Simulation summary

| Crystal | Space group | Theory | Result |
|---|---|---|---|
| In2Ti6O | C2/m | r²SCAN | bulk modulus K 118 GPa |
| Sn2Ca3S7 | Pbam | HSE06 | theoretical Eg 1.4 eV |